Simulation summary

With PBEsol on HSE06 geometries, we obtain for a pair made of a vacant N site and a H interstitial defect in h-BN (at the measured lattice, charge -1, spin 1/2, about Cs symmetry, nucleus: B with 3 N at 1.42 to 1.46 Å, 2.62 Å from the atom with the most spin, mean of 2 alike) a ¹¹B isotropic HFCC of 1.30 MHz, an axial part b of the boron-11 hyperfine tensor (where A∥ = a + 2b) of 1.35 MHz, a C_Q(¹¹B) of 3.32 MHz and a spin-up minus spin-down electron count in the atom's Voronoi cell of 0.021 electrons.